Computed values

Crystal & Symmetry & System & Method & Average DOS within approximately ±0.2 eV of the Fermi level [states/eV per atom] \\
\hline
WMo2 & P-3m1 & (10-10) surface, 15.3 Å film & DFT-LDA & 0.632 \\